When C7H5NdO7S [P-1] is calculated with r2SCAN+rVV10 shifted to the HSE06 gap, the RI at 589 nm (vibration direction 23° from b) is 1.62, the refractive index at 589 nm in a direction 27° from the a axis is 1.90 and the refractive index approximately perpendicular to (001) at a wavelength of 589 nm is 1.98.

When Tl3TaSe4 [I-43m] is calculated with DFT-HSE06, the theoretical smallest direct band-gap energy Eg,dir is 2.78 eV, the theoretical band gap in the presence of spin-orbit coupling is 2.35 eV and the theoretical minimum direct band gap with spin-orbit coupling is 2.46 eV.